Simulation summary

DFT-PBEsol predicts that MgCdIn4O8 (F-43m) has a mean electronic relative permittivity of 4.468.

DFT-PBE gives MgCdSSe (R3m) a mean electronic relative permittivity of 5.348 and a long-wavelength refractive index (mean over directions) of 2.312.